DFT results

Calculations on the reaction F* + HfCl4 → Cl* + HfFCl3 on amorphous HfO2 with 6.7 F per nm² (1.19 nm² cell, gas at 10 Pa) with transition-state theory on ωB97M-V//r2SCAN+rVV10 (remark: not checked against measurements; one patch of a glass that a learned potential made; the slab has a lower form) yield a kB T² d ln k_des/dT for the gaseous product at 250 °C of 1.79 eV and a log10[k_des(product) (s⁻¹)] at 250 °C of 1.0. With transition-state theory on r2SCAN+rVV10, we obtain for the reaction C4H10O3P* + H2 → BuPO3H2 + H* at a full inhibitor layer of butylphosphonic acid (bound by BuPO3H2 → PC4H10O3* + ½ H2; 5.6 per nm²) on clean TiN(100) (supercell area 1.78 nm², p_gas = 10 Pa) (remark: this method missed its lab check on layers' densities and losses) a kB T² d ln k_des/dT for the gaseous product at 250 °C of 1.65 eV, a log10 of the product desorption prefactor in s⁻¹ (250 °C) of 22.6 and a log10[k_des(product) (s⁻¹)] at 250 °C of 6.7. Calculations on the reaction Ru(tmm)(CO)3 → Ru(tmm)(CO)2* + CO (Ru(tmm)(CO)3 = tricarbonyl(trimethylenemethane)ruthenium) on Si(100)-(2×1) surface with one NH2 and one H per dimer and all NH2 groups aligned on one side of the row (supercell area 1.18 nm², p_gas = 10 Pa) with transition-state theory on optB88-vdW//r2SCAN+rVV10 (remark: not checked against measurements) yield a kB T² d ln k_des/dT for the gaseous product at 250 °C of 0.15 eV and a log10[k_des(product) (s⁻¹)] at 250 °C of 12.4. With transition-state theory on HSE06-D3(BJ)//r2SCAN+rVV10, we obtain for the reaction C6H6O3P* + H* → PhPO3H2 at a full inhibitor layer of phenylphosphonic acid (bound by PhPO3H2 + OH* → PC6H6O3* + H2O; 3.4 per nm²) on non-crystalline SiO2 with 4.1 surface OH groups per square nanometer (1.45 nm² periodic slab model) (remark: r2SCAN+rVV10 missed its lab check on layers' densities and losses; one patch of a glass that a learned potential made; the slab has a lower form) a kB T² d ln k_des/dT for the gaseous product at 250 °C of 1.39 eV and a log10[k_des(product) (s⁻¹)] at 250 °C of 5.8. With transition-state theory on optB88-vdW//r2SCAN+rVV10, we obtain for the reaction Ru(EtCp)* + H2 → RuH* + EtCpH on amorphous WO3 with 4.1 OH per nm² (a model of tungsten's native oxide), carrying the product of O-H* + Ru(EtCp)(dmpd) → O-Ru(EtCp)* + Hdmpd (supercell area 1.46 nm², p_gas = 10 Pa) (remark: not checked against measurements; a structure isn't fully relaxed; one patch of a glass that a learned potential made; the precursor's own reaction is doubtful; with estimated vibrations) a kB T² d ln k_des/dT for the gaseous product at 250 °C of 3.35 eV and a log10[k_des(product) (s⁻¹)] at 250 °C of -13.3. With transition-state theory on r2SCAN+rVV10, we obtain for the reaction C12H28NSi* + H2O → SiMe2(nOct)(NMe2) + OH* at a full inhibitor layer of (dimethylamino)dimethyl(octyl)silane (bound by SiMe2(nOct)(NMe2) → SiC12H28N* + ½ H2; 1.3 per nm²) on bare Cu(111) surface (supercell area 1.48 nm², p_gas = 10 Pa) (remark: this method missed its lab check on layers' densities and losses) a kB T² d ln k_des/dT for the gaseous product at 250 °C of 1.66 eV, a log10 of the product desorption prefactor in s⁻¹ (250 °C) of 19.5 and a log10[k_des(product) (s⁻¹)] at 250 °C of 3.6. Calculations on the reaction Ru(cymene)(chd) → Ru(cymene)* + chd (Ru(cymene)(chd) = (1,3-cyclohexadiene)(p-cymene)ruthenium) on hydroxylated m-ZrO2(-111), bridging OH coverage 4.5 nm⁻² (supercell area 1.33 nm², p_gas = 10 Pa) with transition-state theory on rev-vdW-DF2//r2SCAN+rVV10 (remark: not checked against measurements; other bonds change too) yield a kB T² d ln k_des/dT for the gaseous product at 250 °C of 0.45 eV and a log10[k_des(product) (s⁻¹)] at 250 °C of 11.9. Calculations on the reaction C2H5O* + H2O → EtOH + OH* at a full inhibitor layer of ethanol (bound by EtOH → C2H5O* + H*; 5.1 per nm²) on clean C54-TiSi2(001) (supercell area 1.57 nm², p_gas = 10 Pa) with transition-state theory on rev-vdW-DF2//r2SCAN+rVV10 (remark: r2SCAN+rVV10 missed its lab check on layers' densities and losses; other bonds change too; the reference surface relaxed to a lower form; the slab has a lower form; the surface rearranged as it relaxed) yield a kB T² d ln k_des/dT for the gaseous product at 250 °C of 0.82 eV and a log10[k_des(product) (s⁻¹)] at 250 °C of 9.5. Calculations on the reaction [C6H5N]H* + InCp → [C6H5N]In* + CpH (InCp = (cyclopentadienyl)indium) at a full inhibitor layer of aniline (bound by aniline → C6H6N* + ½ H2; 2.6 per nm²) on bare Mo(110) surface (supercell area 1.54 nm², p_gas = 10 Pa) with transition-state theory on optB88-vdW//r2SCAN+rVV10 (remark: not checked against measurements; with estimated vibrations) yield a kB T² d ln k_des/dT for the gaseous product at 250 °C of 0.67 eV and a log10[k_des(product) (s⁻¹)] at 250 °C of 10.7. Calculations on the reaction Ru(acac)(CO)2* + H2 → RuH(CO)2* + Hacac on AlN(0001), with NH2 on three in four of the top Al atoms and NH3 on the rest, carrying the product of N-H* + Ru(acac)2(CO)2 → N-Ru(acac)(CO)2* + Hacac (supercell area 1.00 nm², p_gas = 10 Pa) with transition-state theory on optB88-vdW//r2SCAN+rVV10 (remark: not checked against measurements; the polar slab has an unscreened field; the precursor's own reaction is doubtful) yield a kB T² d ln k_des/dT for the gaseous product at 250 °C of 0.87 eV and a log10[k_des(product) (s⁻¹)] at 250 °C of 8.4. With transition-state theory on r2SCAN+rVV10, we obtain for the reaction Mo(NMe2)3* + H2 → MoH(NMe2)2* + HNMe2 on Cu2O(100) with 5.6 bridging OH per nm² (a model of copper's native oxide), carrying the product of O-H* + Mo(NMe2)4 → O-Mo(NMe2)3* + HNMe2 (supercell area 1.43 nm², p_gas = 10 Pa) (remark: not checked against measurements; a structure isn't fully relaxed) a kB T² d ln k_des/dT for the gaseous product at 250 °C of 0.84 eV, a log10 of the product desorption prefactor in s⁻¹ (250 °C) of 17.8 and a log10[k_des(product) (s⁻¹)] at 250 °C of 9.7. With transition-state theory on r2SCAN+rVV10, we obtain for the reaction Ru(chd)(CO)2* + H2 → Ru(chd)(CO)2(H2) (which leaves the surface) on amorphous Al2O3 with 7.2 OH/nm² after Ru(chd)(CO)3 → Ru(chd)(CO)2* + CO (supercell area 1.11 nm², p_gas = 10 Pa) (remark: not checked against measurements; one patch of a glass that a learned potential made; the slab has a lower form) a kB T² d ln k_des/dT for the gaseous product at 250 °C of 0.70 eV, a log10 of the product desorption prefactor in s⁻¹ (250 °C) of 17.4 and a log10[k_des(product) (s⁻¹)] at 250 °C of 10.7. Calculations on the reaction Ru(dmbd)(CO)3 → Ru(dmbd)(CO)2* + CO (Ru(dmbd)(CO)3 = tricarbonyl(2,3-dimethylbutadiene)ruthenium) on (0001) facet of hexagonal La2O3 bearing 10.0 hydroxyl (OH) groups per square nanometer (supercell area 1.20 nm², p_gas = 10 Pa) with transition-state theory on r2SCAN+rVV10 (remark: not checked against measurements; the slab has a lower form; the surface has many forms, and lower ones may exist) yield a kB T² d ln k_des/dT for the gaseous product at 250 °C of 0.17 eV, a log10 of the product desorption prefactor in s⁻¹ (250 °C) of 13.9 and a log10[k_des(product) (s⁻¹)] at 250 °C of 12.2. With transition-state theory on r2SCAN+rVV10, we obtain for the reaction N-H* + Y(MeCp)3 → N-Y(MeCp)2* + MeCpH (Y(MeCp)3 = tris(methylcyclopentadienyl)yttrium) on amorphous Si3N4 with 4.3 NH2 and 4.3 NH per nm² (1.16 nm² cell, gas at 10 Pa) (remark: not checked against measurements; its edge-sharing tetrahedra may be unusually reactive; one patch of a glass that a learned potential made; the reference surface relaxed to a lower form; the slab has a lower form) a kB T² d ln k_des/dT for the gaseous product at 250 °C of 0.76 eV, a log10 of the product desorption prefactor in s⁻¹ (250 °C) of 17.2 and a log10[k_des(product) (s⁻¹)] at 250 °C of 9.9. Calculations on the reaction O-H* + RuCp2 → O-Ru(C5H5)* + CpH (RuCp2 = bis(cyclopentadienyl)ruthenium) on OH-terminated wurtzite ZnO(0001) with a bridging hydroxyl density of 5.6 nm⁻² (supercell area 1.08 nm², p_gas = 10 Pa) with transition-state theory on r2SCAN+rVV10 (remark: not checked against measurements; the polar slab has an unscreened field) yield a kB T² d ln k_des/dT for the gaseous product at 250 °C of 0.90 eV, a log10 of the product desorption prefactor in s⁻¹ (250 °C) of 18.3 and a log10[k_des(product) (s⁻¹)] at 250 °C of 9.6. Calculations on the reaction Mo(PhEt)2 → Mo(PhEt)* + PhEt (Mo(PhEt)2 = bis(ethylbenzene)molybdenum) on non-crystalline InGaZnO4 with 6.9 surface OH groups per square nanometer (supercell area 1.16 nm², p_gas = 10 Pa) with transition-state theory on HSE06-D3(BJ)//r2SCAN+rVV10 (remark: not checked against measurements; one patch of a glass that a learned potential made; the slab has a lower form) yield a kB T² d ln k_des/dT for the gaseous product at 250 °C of 0.55 eV and a log10[k_des(product) (s⁻¹)] at 250 °C of 11.4.